Calculated properties

formula & case & method & remark & Bader charge of the attacked As [e] & Bader charge of the leaving As [e] \\
\hline
As2Se3 glass & reaction As-As + HCl → As-Cl + H-As of one molecule with one As-As bond, at one 2.53 Å bond picked for a low product, with the attacked As bonded to 2 Se and 1 As, and the leaving As to 1 Se and 2 As at angles of 85° and 95° to the bond, before the molecule comes & r2SCAN+rVV10 & a learned potential made the glass & 0.35 & 0.22 \\